Relaxed structures from a DFT study of O on Te's site in Mg3CdTe4 (P-43m)

They can include metastable forms and reference structures, such as a clean host or a free molecule. Learned potentials proposed many of the starting structures, and made any amorphous part.

A periodic cell (Cd6Mg18OTe23), relaxed in r2SCAN+rVV10:
48
Lattice="6.4584 -6.4584 6.4584 6.4584 -6.4584 -6.4584 6.4584 12.9167 0" pbc="T T T"
Te 11.243 -1.69 -4.808
Te 7.988 1.59 -4.771
Te 11.237 4.8 -4.779
O 8.46 -4.455 -4.466
Mg 9.404 -5.897 -3.543
Mg 7.019 -3.52 -3.541
Mg 9.702 -0.001 -3.211
Mg 13.014 3.259 -3.22
Mg 9.693 6.552 -3.199
Mg 6.384 3.196 -3.112
Te 8.177 -7.888 -1.797
Te 5.004 -4.733 -1.787
Te 11.254 -4.836 -1.672
Te 8.106 -1.684 -1.669
Te 11.32 1.668 -1.65
Te 14.576 -1.641 -1.639
Te 8.122 4.823 -1.632
Te 4.674 1.671 -1.456
Cd 6.47 -6.433 -0.051
Mg 9.683 -9.528 -0.039
Cd 12.854 -6.527 -0.044
Mg 3.366 -3.226 -0.033
Mg 9.72 -3.219 0.005
Cd 6.42 -0.068 -0.048
Cd 12.912 -0.019 -0.005
Mg 9.689 3.196 0.036
Cd 6.41 6.401 -0.005
Mg 16.061 -3.293 0.06
Mg 2.932 2.915 0.537
Te 8.1 8.111 1.542
Te 8.094 1.544 1.645
Te 14.58 1.677 1.564
Te 11.302 4.844 1.621
Te 11.422 -8.231 1.718
Te 8.102 -4.816 1.651
Te 11.294 -1.635 1.682
Te 4.69 -1.488 1.707
Mg 9.79 -6.45 3.205
Mg 6.469 -3.121 3.199
Mg 6.473 3.206 3.227
Mg 12.906 3.183 3.195
Mg 9.646 6.476 3.169
Mg 9.645 -0.091 3.328
Te 8.148 -8.131 4.768
Te 4.771 -4.746 4.757
Te 11.247 1.633 4.846
Te 8.143 -1.803 5.006
Cd 12.511 6.079 6.038

A periodic cell (Cd6Mg18OTe23, charge +2), relaxed in r2SCAN+rVV10 with forces of up to 0.22 eV/Å left:
48
Lattice="6.4584 -6.4584 6.4584 6.4584 -6.4584 -6.4584 6.4584 12.9167 0" pbc="T T T"
Te 12.495 6.048 -4.329
O 7.423 -5.495 -3.723
Mg 9.656 -0.034 -3.259
Mg 9.174 -6.29 -3.147
Mg 6.647 -3.74 -3.139
Mg 13.141 3.335 -3.012
Mg 9.803 6.726 -3.014
Te 14.433 -1.633 -1.762
Te 4.916 1.581 -1.771
Te 11.269 1.699 -1.757
Te 11.143 -4.87 -1.688
Te 8.086 -1.755 -1.718
Te 8.195 4.854 -1.717
Te 8.196 -8.104 -1.3
Te 4.83 -4.704 -1.283
Mg 15.694 -3.676 -0.503
Mg 3.581 3.59 -0.538
Cd 6.431 -0.123 -0.063
Cd 12.837 0.011 -0.087
Cd 12.75 -6.53 -0.02
Mg 9.681 -3.23 0
Mg 9.676 3.204 -0.043
Cd 6.497 6.394 -0.031
Mg 9.826 -9.776 0.148
Mg 3.154 -3.079 0.161
Cd 12.903 6.437 0.206
Te 8.037 1.603 1.525
Te 14.494 -4.896 1.579
Te 11.29 -1.626 1.588
Te 14.615 1.481 1.586
Te 4.782 4.792 1.577
Te 7.96 8.164 1.616
Te 8.115 -4.783 1.703
Te 4.588 -1.342 1.721
Te 11.223 4.745 1.673
Te 11.535 -8.353 1.753
Mg 9.823 -6.525 3.062
Mg 12.985 -3.172 3.141
Mg 6.355 -3.088 3.056
Mg 9.666 0.022 3.094
Mg 6.359 3.114 3.143
Mg 12.953 3.128 3.095
Mg 9.581 6.448 3.098
Te 8.204 -8.189 4.632
Te 11.171 8.182 4.62
Te 7.999 -1.558 4.71
Te 11.337 1.567 4.751
Cd 12.859 6.399 5.785

A periodic cell (Cd6Mg18OTe23, charge -2), relaxed in r2SCAN+rVV10 with forces of up to 0.21 eV/Å left:
48
Lattice="6.4584 -6.4584 6.4584 6.4584 -6.4584 -6.4584 6.4584 12.9167 0" pbc="T T T"
Cd 6.874 -5.729 -6.223
Te 11.36 4.936 -4.977
Te 8.044 1.581 -4.795
O 8.738 -4.353 -4.117
Mg 6.989 -3.686 -3.605
Mg 9.487 -5.966 -3.416
Mg 12.848 -3.253 -3.259
Mg 12.9 3.314 -3.344
Mg 9.749 6.432 -3.305
Mg 9.692 -0.091 -3.24
Mg 6.357 3.147 -3.161
Te 8.126 -7.952 -1.797
Te 4.943 -4.782 -1.796
Te 8.039 -1.729 -1.701
Te 14.526 -1.672 -1.669
Te 11.3 1.633 -1.703
Te 8.075 4.81 -1.682
Te 11.323 -4.871 -1.577
Te 4.64 1.628 -1.533
Mg 3.254 -3.177 -0.163
Mg 9.707 -9.626 -0.137
Cd 6.377 -0.092 -0.091
Cd 12.895 6.456 -0.069
Cd 12.916 -6.608 0
Mg 9.657 -3.254 -0.021
Cd 12.914 -0.005 -0.012
Mg 9.647 3.163 -0.031
Cd 6.363 6.392 -0.022
Mg 16.138 -3.21 0.073
Mg 2.745 2.678 0.536
Te 4.711 4.695 1.543
Te 8.058 8.104 1.493
Te 8.067 -4.851 1.65
Te 11.257 -1.65 1.644
Te 8.041 1.544 1.615
Te 14.562 1.669 1.58
Te 11.254 4.79 1.579
Te 11.394 -8.295 1.687
Te 4.656 -1.524 1.658
Mg 9.612 6.46 3.137
Mg 9.706 -6.59 3.216
Mg 6.335 -3.205 3.211
Mg 12.922 3.236 3.24
Mg 9.591 -0.108 3.304
Te 11.178 8.056 4.714
Te 11.205 1.62 4.803
Te 14.449 4.882 4.835
Te 8.122 -1.864 4.936

A periodic cell (Cd6Mg18OTe23, charge -1, atomic moments summing to 0.5 μB), relaxed in r2SCAN+rVV10 with forces of up to 0.15 eV/Å left:
48
Lattice="6.4584 -6.4584 6.4584 6.4584 -6.4584 -6.4584 6.4584 12.9167 0" pbc="T T T"
Cd 6.699 -6.231 -6.298
Te 11.192 -1.733 -4.869
Te 11.303 4.863 -4.873
O 8.461 -4.455 -4.432
Mg 9.347 -5.951 -3.574
Mg 6.957 -3.567 -3.57
Mg 12.937 3.28 -3.271
Mg 9.719 6.482 -3.257
Mg 9.681 -0.038 -3.244
Mg 6.374 3.172 -3.146
Te 8.151 -7.933 -1.806
Te 4.972 -4.771 -1.79
Te 11.22 -4.87 -1.695
Te 8.075 -1.715 -1.694
Te 14.54 -1.662 -1.665
Te 11.292 1.639 -1.676
Te 8.088 4.818 -1.655
Te 4.659 1.639 -1.507
Mg 9.706 -9.592 -0.109
Cd 6.463 -6.461 -0.06
Cd 12.851 -6.539 -0.063
Mg 3.302 -3.225 -0.102
Cd 6.389 -0.1 -0.069
Mg 9.685 -3.255 -0.009
Cd 12.916 -0.01 -0.013
Mg 9.66 3.182 0.002
Cd 6.396 6.405 0
Mg 16.107 -3.235 0.052
Mg 2.847 2.837 0.468
Te 14.463 -4.869 1.645
Te 8.062 1.532 1.624
Te 14.568 1.678 1.573
Te 11.27 4.82 1.598
Te 8.094 8.095 1.556
Te 11.401 -8.248 1.676
Te 8.081 -4.841 1.656
Te 11.275 -1.653 1.65
Te 4.656 -1.521 1.674
Mg 9.74 -6.539 3.213
Mg 6.373 -3.18 3.208
Mg 6.424 3.194 3.204
Mg 12.899 3.212 3.218
Mg 9.674 6.477 3.204
Mg 9.626 -0.105 3.305
Te 11.226 1.617 4.826
Te 14.532 4.814 4.802
Te 11.281 8.078 4.81
Te 8.108 -1.823 4.95

A periodic cell (Cd6Mg18OTe23, charge +1, atomic moments summing to 0.6 μB), relaxed in r2SCAN+rVV10 with forces of up to 0.13 eV/Å left:
48
Lattice="6.4584 -6.4584 6.4584 6.4584 -6.4584 -6.4584 6.4584 12.9167 0" pbc="T T T"
Te 11.24 -1.689 -4.82
Te 7.977 1.582 -4.751
Te 11.243 4.799 -4.776
O 8.462 -4.457 -4.468
Mg 9.4 -5.896 -3.551
Mg 7.025 -3.524 -3.546
Mg 9.708 -0.005 -3.207
Mg 13.019 3.252 -3.24
Mg 9.691 6.549 -3.215
Mg 6.38 3.204 -3.096
Te 8.185 -7.882 -1.807
Te 5.018 -4.73 -1.801
Te 11.24 -4.848 -1.661
Te 8.092 -1.689 -1.661
Te 11.324 1.67 -1.653
Te 14.571 -1.641 -1.635
Te 8.129 4.825 -1.629
Te 4.654 1.666 -1.444
Mg 9.682 -9.533 -0.054
Cd 12.874 -6.507 -0.051
Mg 3.367 -3.226 -0.053
Cd 6.436 -0.05 -0.052
Cd 6.479 -6.434 -0.042
Mg 9.718 -3.213 0.013
Cd 12.904 -0.016 -0.007
Mg 9.696 3.197 0.036
Cd 6.412 6.398 -0.012
Mg 16.061 -3.284 0.07
Mg 2.927 2.911 0.538
Te 8.114 8.113 1.53
Te 8.107 -4.81 1.648
Te 14.578 1.681 1.561
Te 11.308 4.849 1.618
Te 11.429 -8.24 1.72
Te 11.294 -1.63 1.686
Te 4.68 -1.48 1.71
Te 8.086 1.54 1.66
Mg 9.776 -6.453 3.2
Mg 6.464 -3.135 3.191
Mg 6.467 3.212 3.235
Mg 12.898 3.181 3.195
Mg 9.645 6.471 3.167
Mg 9.647 -0.09 3.345
Te 8.148 -8.136 4.76
Te 4.772 -4.749 4.755
Te 11.242 1.639 4.856
Te 8.134 -1.821 5.017
Cd 12.525 6.085 6.048

A periodic cell (Cd12Mg36OTe47), relaxed in r2SCAN+rVV10:
96
Lattice="6.4584 12.9167 6.4584 6.4584 6.4584 -12.9167 -6.4584 12.9167 -6.4584" pbc="T T T"
Mg 0.064 16.19 -16.121
Mg 3.239 25.824 -16.132
Te 1.684 17.933 -14.699
Te 4.819 14.59 -14.552
Te 4.762 21.032 -14.61
Mg 3.171 16.239 -12.992
Cd 6.39 19.38 -12.982
Mg 3.242 9.77 -12.873
Cd 6.439 12.902 -12.929
Cd -0.001 12.967 -12.905
Cd -0.024 19.369 -12.942
Mg 3.237 22.618 -12.918
Te 8.09 14.546 -11.279
Te 1.647 14.58 -11.264
Te -1.641 17.749 -11.254
Te 4.797 17.752 -11.298
Te 1.624 21.008 -11.291
Te 4.824 24.22 -11.273
Te 5.004 11.143 -11.226
Mg 7.004 9.379 -10.005
Mg 3.248 6.557 -9.67
Mg 0.007 9.726 -9.685
Mg 3.306 12.854 -9.74
Mg -3.197 12.995 -9.676
Mg 6.442 16.146 -9.712
Mg 3.197 19.368 -9.685
Mg 6.454 22.62 -9.684
Mg 3.231 25.849 -9.681
Mg -0.085 16.096 -9.603
Te 5.006 8.161 -8.247
Te 8.101 11.225 -8.15
Te 1.661 11.292 -8.092
Te 4.823 14.542 -8.113
Te 1.61 17.716 -8.09
Te 8.081 17.754 -8.105
Te 4.808 21.021 -8.102
Te 1.63 24.2 -8.097
Te 8.094 24.229 -8.086
Te 4.832 27.517 -8.108
Te -1.791 14.61 -7.911
Mg 3.235 3.271 -6.463
Cd 0.022 6.5 -6.458
Mg 3.31 9.64 -6.532
Cd -0.026 12.909 -6.468
Cd 6.453 12.854 -6.52
Mg 3.227 16.133 -6.461
Mg 9.634 16.118 -6.465
Cd -0.069 19.309 -6.456
Cd 6.451 19.4 -6.462
Mg 3.221 22.612 -6.452
Mg -3.193 9.731 -6.403
Mg -3.544 15.834 -5.917
Te 1.617 20.972 -4.855
Te 1.653 8.117 -4.802
Te 4.823 11.26 -4.839
Te -1.786 11.474 -4.768
Te 8.062 14.515 -4.843
Te 1.626 14.553 -4.824
Te -1.692 17.681 -4.806
Te 11.242 17.731 -4.8
Te 4.825 17.751 -4.829
Te 8.089 21.048 -4.837
Te 4.813 24.234 -4.819
O -4.48 14.903 -4.481
Mg -3.544 13.47 -3.542
Mg -0.075 9.778 -3.281
Mg -0.006 22.573 -3.284
Mg 0.065 3.281 -3.218
Mg -3.213 6.484 -3.231
Mg 6.446 9.666 -3.228
Mg 3.23 12.914 -3.25
Mg 0.001 16.162 -3.209
Mg 6.47 16.16 -3.239
Mg 3.24 19.393 -3.225
Mg 3.17 6.383 -3.14
Te 1.619 11.293 -1.654
Te 8.11 17.786 -1.659
Te 1.663 24.186 -1.68
Te 4.796 8.078 -1.629
Te 4.823 14.568 -1.649
Te 1.655 17.76 -1.629
Te -1.633 21.037 -1.632
Te 4.822 21.055 -1.626
Te 1.685 4.678 -1.447
Mg 3.201 9.684 -0.01
Cd 6.458 12.932 -0.014
Mg 3.244 16.161 0.004
Cd 0.001 19.382 -0.003
Te 4.815 11.294 1.621
Te 1.583 14.569 1.582
Te 8.097 14.574 1.62
Te 4.855 17.76 1.639
Te 1.642 21.027 1.63
Mg 3.166 12.928 3.164
Te 4.764 14.618 4.763
Cd 6.104 12.609 6.098

A periodic cell (Cd12Mg36OTe47, charge -2), relaxed in r2SCAN+rVV10:
96
Lattice="6.4584 12.9167 6.4584 6.4584 6.4584 -12.9167 -6.4584 12.9167 -6.4584" pbc="T T T"
O 2.289 21.455 -17.006
Mg 3.051 19.863 -16.292
Mg -0.013 16.27 -16.236
Te 1.684 17.872 -14.675
Mg 3.308 9.675 -12.964
Mg 3.182 16.191 -12.995
Cd -0.023 19.353 -12.959
Cd 0 12.957 -12.935
Mg 3.244 22.631 -12.939
Te 1.653 14.553 -11.266
Te -1.637 17.725 -11.274
Te 4.812 17.707 -11.294
Te 1.637 20.998 -11.307
Te 4.842 24.22 -11.283
Te 4.994 11.098 -11.239
Mg 7.021 9.22 -10.038
Mg 3.314 12.806 -9.773
Mg 6.458 16.089 -9.711
Mg 3.211 19.353 -9.703
Mg -0.002 22.574 -9.699
Mg 6.48 22.61 -9.695
Mg 3.243 25.863 -9.698
Mg -0.081 16.071 -9.612
Te 4.972 8.116 -8.249
Te 8.063 11.202 -8.153
Te 1.651 11.267 -8.115
Te 4.81 14.501 -8.118
Te 1.612 17.713 -8.101
Te 8.081 17.705 -8.123
Te 4.82 21.006 -8.118
Te 1.636 24.204 -8.115
Te 8.105 24.216 -8.088
Te 4.848 27.531 -8.137
Te -1.795 14.582 -7.958
Mg 3.315 9.631 -6.553
Cd 0.015 6.503 -6.497
Mg -3.276 9.803 -6.509
Cd -0.048 12.902 -6.506
Cd 6.503 12.866 -6.514
Mg 3.22 16.112 -6.475
Cd 6.489 19.38 -6.483
Mg 3.218 22.597 -6.467
Mg 9.767 16.205 -6.449
Cd -0.091 19.278 -6.425
Cd -6.014 13.642 -6.224
Mg -3.726 15.566 -5.888
Te 11.414 17.883 -4.995
Te 4.831 11.261 -4.851
Te 8.112 14.558 -4.869
Te -1.757 17.609 -4.894
Te 4.824 17.741 -4.853
Te 1.603 20.977 -4.866
Te 8.121 21.013 -4.85
Te 1.663 8.108 -4.834
Te -1.769 11.429 -4.788
Te 1.614 14.536 -4.837
Te 4.814 24.221 -4.847
Mg -0.077 9.741 -3.309
Mg 3.217 12.898 -3.259
Mg 6.479 16.149 -3.261
Mg -0.036 16.179 -3.25
Mg 9.789 19.344 -3.309
Mg 3.239 19.401 -3.251
Mg 6.47 22.607 -3.276
Mg -0.018 3.225 -3.195
Mg 3.152 6.36 -3.169
Mg -3.22 19.294 -3.242
Mg 0.026 22.62 -3.227
Mg 3.198 25.805 -3.175
Te 4.807 8.044 -1.663
Te -1.631 8.09 -1.655
Te 1.623 11.246 -1.672
Te 4.825 14.549 -1.671
Te 1.647 17.76 -1.659
Te 8.115 17.771 -1.681
Te -1.647 20.996 -1.675
Te -1.576 14.567 -1.588
Te 4.811 21.064 -1.648
Te 1.528 24.264 -1.622
Te 1.701 4.641 -1.51
Cd -0.009 6.357 -0.051
Mg 3.21 9.633 -0.025
Cd 0.001 12.882 -0.013
Cd 6.46 12.926 0.004
Mg 3.239 16.153 -0.021
Mg 9.679 16.153 -0.019
Cd 0.014 19.413 -0.018
Te 1.623 8.036 1.608
Te 4.813 11.246 1.583
Te 1.625 14.554 1.593
Te 8.101 14.556 1.627
Te 4.851 17.76 1.597
Te 1.651 21.052 1.615
Mg 3.207 12.891 3.177
Mg 3.227 19.382 3.192
Te 4.752 14.527 4.714

A periodic cell (Cd12Mg36OTe47, charge -1, atomic moments summing to 0.4 μB), relaxed in r2SCAN+rVV10 with forces of up to 0.12 eV/Å left:
96
Lattice="6.4584 12.9167 6.4584 6.4584 6.4584 -12.9167 -6.4584 12.9167 -6.4584" pbc="T T T"
O 2.017 21.392 -17.326
Mg 2.892 19.891 -16.466
Mg 0.002 16.219 -16.174
Te 1.665 17.901 -14.694
Te 4.813 14.556 -14.551
Te 4.762 20.997 -14.607
Te 4.809 27.46 -14.561
Mg 3.17 16.222 -12.997
Cd -0.018 19.367 -12.959
Cd 6.406 19.381 -12.965
Mg 3.286 9.679 -12.911
Cd 0.002 12.93 -12.918
Cd 6.437 12.862 -12.926
Mg 3.234 22.601 -12.936
Cd 6.452 25.839 -12.919
Te 8.085 14.525 -11.285
Te 1.642 14.566 -11.269
Te -1.639 17.738 -11.274
Te 4.801 17.736 -11.297
Te 1.629 20.999 -11.29
Te 4.825 24.194 -11.277
Te 4.975 11.13 -11.228
Mg 6.97 9.359 -10.006
Mg 3.295 6.471 -9.708
Mg -0.009 9.693 -9.683
Mg 3.295 12.836 -9.739
Mg 6.445 16.135 -9.707
Mg 3.2 19.351 -9.683
Mg 6.462 22.6 -9.683
Mg 3.236 25.843 -9.691
Mg 9.685 25.827 -9.688
Mg -3.247 12.912 -9.644
Mg -0.093 16.083 -9.611
Te 4.98 8.138 -8.241
Te 8.083 11.214 -8.144
Te 1.64 11.278 -8.09
Te 4.819 14.529 -8.111
Te 1.603 17.709 -8.088
Te 8.079 17.73 -8.103
Te 4.81 21 -8.096
Te 1.627 24.191 -8.105
Te 8.101 24.189 -8.072
Te 4.845 27.494 -8.111
Te -1.797 14.585 -7.941
Mg 3.236 3.238 -6.468
Cd 0.008 6.466 -6.461
Mg 3.3 9.631 -6.535
Mg -3.246 9.742 -6.457
Cd -0.057 12.897 -6.47
Cd 6.474 12.864 -6.508
Mg 3.218 16.117 -6.466
Mg 9.715 16.172 -6.452
Cd 6.466 19.377 -6.454
Cd -0.073 19.3 -6.436
Mg 3.214 22.596 -6.448
Cd -6.2 13.168 -6.267
Mg -3.602 15.774 -5.963
Te 8.089 14.534 -4.858
Te 11.324 17.797 -4.885
Te 1.645 8.102 -4.807
Te 4.822 11.261 -4.841
Te -1.788 11.437 -4.784
Te 1.607 14.539 -4.828
Te -1.727 17.65 -4.848
Te 4.815 17.732 -4.832
Te 1.595 20.975 -4.844
Te 8.098 21.019 -4.82
Te 4.814 24.216 -4.824
Mg -0.09 9.756 -3.284
Mg 3.219 12.901 -3.251
Mg -0.009 3.211 -3.19
Mg 3.164 6.364 -3.153
Mg 6.438 9.656 -3.23
Mg -0.045 16.147 -3.231
Mg 6.477 16.147 -3.242
Mg -3.227 19.33 -3.226
Mg 3.218 19.375 -3.228
Mg -0.005 22.605 -3.223
Te 1.612 11.273 -1.655
Te 4.819 14.55 -1.654
Te 8.113 17.765 -1.652
Te 4.794 8.061 -1.633
Te 1.624 17.733 -1.641
Te 4.809 21.02 -1.62
Te 1.591 24.209 -1.63
Te 1.662 4.661 -1.484
Mg 3.203 9.673 -0.01
Cd 6.456 12.917 -0.002
Mg 3.223 16.143 -0.003
Te 4.811 11.272 1.617
Te 1.612 14.532 1.612
Te 8.097 14.555 1.631
Te 4.838 17.735 1.631
Te 1.633 21.017 1.635
Mg 3.233 12.92 3.234
Te 4.833 14.511 4.834

A periodic cell (Cd12Mg36OTe47, charge +1, atomic moments summing to 0.6 μB), relaxed in r2SCAN+rVV10:
96
Lattice="6.4584 12.9167 6.4584 6.4584 6.4584 -12.9167 -6.4584 12.9167 -6.4584" pbc="T T T"
O 1.974 21.358 -17.387
Mg 2.911 19.931 -16.451
Mg 0.061 16.19 -16.118
Mg 3.224 25.819 -16.108
Te 1.685 17.932 -14.692
Te 4.755 21.022 -14.59
Te 4.81 14.582 -14.537
Te 4.813 27.487 -14.537
Mg 3.166 16.248 -12.975
Cd 6.387 19.386 -12.962
Mg 3.233 9.758 -12.877
Cd 6.42 12.902 -12.921
Cd -0.001 12.979 -12.888
Cd -0.023 19.377 -12.925
Mg 3.236 22.623 -12.898
Cd 6.45 25.843 -12.91
Te 8.059 14.528 -11.254
Te 4.789 17.754 -11.277
Te 1.623 21.006 -11.271
Te 8.036 21.027 -11.318
Te 4.82 24.223 -11.257
Te 4.995 11.124 -11.219
Te 1.65 14.585 -11.247
Te -1.639 17.751 -11.236
Mg 7.002 9.37 -9.994
Mg 3.249 6.551 -9.663
Mg 0.006 9.726 -9.677
Mg 3.304 12.856 -9.731
Mg -3.201 12.998 -9.667
Mg 6.42 16.153 -9.679
Mg 3.194 19.38 -9.657
Mg 9.612 19.385 -9.735
Mg 6.453 22.632 -9.671
Mg 3.227 25.854 -9.659
Mg -0.081 16.106 -9.579
Te 5 8.157 -8.231
Te 8.084 11.214 -8.127
Te 1.657 11.288 -8.073
Te 4.809 14.529 -8.082
Te 1.612 17.716 -8.055
Te 8.068 17.748 -8.083
Te 4.813 21.027 -8.085
Te 11.219 21.068 -8.148
Te 1.625 24.196 -8.08
Te 8.092 24.237 -8.072
Te 4.837 27.52 -8.094
Te -1.791 14.613 -7.899
Mg 3.309 9.635 -6.515
Cd -0.025 12.916 -6.462
Cd 6.45 12.853 -6.492
Mg 3.235 3.272 -6.447
Cd 0.026 6.5 -6.442
Mg -3.199 9.73 -6.401
Mg 3.222 16.131 -6.423
Mg 9.629 16.115 -6.45
Cd -0.065 19.322 -6.419
Cd 6.443 19.403 -6.443
Mg 3.223 22.621 -6.434
Mg -3.551 15.826 -5.905
Te 1.649 8.114 -4.78
Te 4.815 11.251 -4.811
Te -1.791 11.469 -4.756
Te 1.608 14.54 -4.791
Te 8.056 14.511 -4.823
Te -1.702 17.681 -4.791
Te 4.824 17.747 -4.803
Te 11.239 17.727 -4.791
Te 1.624 20.977 -4.834
Te 8.085 21.043 -4.824
Te 4.819 24.241 -4.805
Mg -0.079 9.778 -3.268
Mg -0.015 22.569 -3.264
Mg 0.054 3.271 -3.217
Mg -3.222 6.486 -3.23
Mg 6.435 9.663 -3.198
Mg 3.224 12.909 -3.221
Mg -0.012 16.171 -3.187
Mg 6.471 16.159 -3.216
Mg 3.241 19.396 -3.203
Mg 3.164 6.384 -3.115
Te 1.663 24.183 -1.675
Te 4.787 8.07 -1.594
Te 1.607 11.278 -1.626
Te 4.82 14.559 -1.628
Te 1.648 17.759 -1.613
Te 8.113 17.785 -1.641
Te 4.827 21.054 -1.609
Te 1.665 4.663 -1.429
Mg 3.177 9.673 0.028
Cd 6.442 12.919 0.007
Mg 3.239 16.163 0.015
Te 4.799 11.28 1.641
Te 8.092 14.567 1.624
Te 4.85 17.758 1.65
Te 1.636 21.026 1.633
Cd 6.097 12.594 6.099

A periodic cell (Cd6Mg18OTe23), relaxed in r2SCAN+rVV10 with forces of up to 0.12 eV/Å left:
48
Lattice="6.4584 -6.4584 6.4584 6.4584 -6.4584 -6.4584 6.4584 12.9167 0" pbc="T T T"
Cd 6.699 -6.195 -6.262
Te 11.196 -1.758 -4.851
O 8.203 -4.727 -4.776
Te 11.418 4.958 -4.813
Mg 9.317 -6.029 -3.673
Mg 6.913 -3.617 -3.665
Mg 9.696 -0.014 -3.264
Mg 6.408 3.212 -3.152
Mg 13.004 3.257 -3.242
Mg 9.723 6.524 -3.219
Te 8.194 -7.916 -1.806
Te 11.188 -4.872 -1.787
Te 5.02 -4.757 -1.79
Te 8.092 -1.769 -1.787
Te 11.315 1.65 -1.676
Te 11.4 -11.23 -1.551
Te 14.575 -1.619 -1.635
Te 8.132 4.823 -1.637
Te 1.699 -1.512 -1.527
Te 4.735 1.652 -1.484
Mg 9.73 -9.537 -0.052
Cd 12.879 -6.459 -0.091
Mg 3.37 -3.23 -0.054
Mg 9.723 -3.239 -0.054
Cd 6.469 -0.124 -0.088
Cd 6.511 -6.444 -0.048
Cd 12.944 0.041 0.025
Mg 9.711 3.193 0.029
Cd 6.447 6.394 0.031
Mg 16.187 -3.162 0.051
Mg 2.882 2.842 0.405
Te 8.135 -4.815 1.649
Te 14.515 -4.797 1.619
Te 11.297 -1.637 1.636
Te 8.111 1.531 1.625
Te 14.591 1.744 1.627
Te 11.333 4.845 1.629
Te 8.169 8.079 1.599
Te 11.451 -8.186 1.67
Te 4.728 -1.517 1.683
Mg 9.801 -6.473 3.225
Mg 6.477 -3.139 3.22
Mg 6.476 3.204 3.209
Mg 9.7 -0.064 3.318
Mg 12.954 3.302 3.308
Mg 9.768 6.48 3.272
Te 11.304 1.649 4.871
Te 8.161 -1.771 4.976

A periodic cell (Cd6Mg18OTe23, charge +1, net moment 1 μB), relaxed in HSE06:
48
Lattice="6.4584 -6.4584 6.4584 6.4584 -6.4584 -6.4584 6.4584 12.9167 0" pbc="T T T"
Te 11.243 -1.687 -4.812
Te 11.251 4.804 -4.791
Te 7.981 1.586 -4.747
O 8.462 -4.462 -4.471
Mg 9.403 -5.893 -3.55
Mg 7.036 -3.523 -3.543
Mg 9.713 -0.003 -3.204
Mg 13.012 3.245 -3.248
Mg 9.688 6.539 -3.224
Mg 6.381 3.208 -3.094
Te 8.175 -7.89 -1.811
Te 5.014 -4.738 -1.806
Te 11.244 -4.841 -1.655
Te 8.096 -1.682 -1.656
Te 14.568 -1.638 -1.63
Te 11.33 1.668 -1.65
Te 8.125 4.83 -1.623
Te 4.655 1.66 -1.442
Mg 9.678 -9.545 -0.058
Cd 12.884 -6.488 -0.053
Mg 3.359 -3.228 -0.055
Cd 6.451 -0.042 -0.05
Cd 6.479 -6.44 -0.037
Mg 9.722 -3.207 0.014
Cd 12.903 -0.017 -0.004
Mg 9.695 3.196 0.031
Cd 6.41 6.397 -0.007
Mg 16.059 -3.284 0.066
Mg 2.929 2.913 0.544
Te 8.114 8.108 1.529
Te 8.104 -4.811 1.64
Te 14.574 1.679 1.56
Te 11.306 4.849 1.613
Te 11.428 -8.244 1.711
Te 11.293 -1.628 1.692
Te 4.683 -1.48 1.695
Te 8.09 1.547 1.662
Mg 9.769 -6.454 3.204
Mg 6.457 -3.141 3.191
Mg 6.469 3.215 3.237
Mg 12.895 3.177 3.193
Mg 9.641 6.467 3.168
Mg 9.647 -0.084 3.346
Te 8.137 -8.134 4.764
Te 4.775 -4.759 4.759
Te 11.247 1.637 4.86
Te 8.122 -1.819 5.016
Cd 12.532 6.091 6.053

A periodic cell (Cd6Mg18OTe23), relaxed in HSE06:
48
Lattice="6.4584 -6.4584 6.4584 6.4584 -6.4584 -6.4584 6.4584 12.9167 0" pbc="T T T"
Te 11.247 -1.685 -4.804
Te 7.993 1.594 -4.77
Te 11.245 4.802 -4.793
O 8.456 -4.461 -4.469
Mg 9.401 -5.897 -3.542
Mg 7.021 -3.522 -3.541
Mg 9.703 0.002 -3.209
Mg 13.012 3.259 -3.226
Mg 9.696 6.546 -3.206
Mg 6.381 3.196 -3.11
Te 8.168 -7.895 -1.789
Te 5.005 -4.746 -1.78
Te 11.254 -4.831 -1.667
Te 8.107 -1.681 -1.666
Te 14.573 -1.635 -1.634
Te 11.327 1.668 -1.649
Te 8.119 4.828 -1.63
Te 4.674 1.663 -1.451
Mg 9.682 -9.529 -0.036
Cd 12.856 -6.516 -0.044
Cd 6.47 -6.439 -0.048
Mg 3.368 -3.227 -0.035
Mg 9.719 -3.218 0.007
Cd 6.427 -0.066 -0.049
Cd 12.908 -0.018 -0.002
Mg 9.688 3.194 0.031
Cd 6.409 6.399 -0.006
Mg 16.061 -3.291 0.058
Mg 2.929 2.918 0.541
Te 8.099 8.108 1.539
Te 8.099 -4.82 1.647
Te 8.095 1.548 1.648
Te 14.575 1.672 1.563
Te 11.301 4.843 1.617
Te 11.428 -8.222 1.701
Te 11.294 -1.633 1.682
Te 4.699 -1.484 1.692
Mg 9.789 -6.454 3.205
Mg 6.465 -3.123 3.198
Mg 6.474 3.208 3.231
Mg 12.903 3.18 3.19
Mg 9.644 6.474 3.166
Mg 9.644 -0.091 3.331
Te 8.139 -8.132 4.772
Te 4.772 -4.753 4.763
Te 11.251 1.633 4.848
Te 8.129 -1.798 5.006
Cd 12.525 6.09 6.049
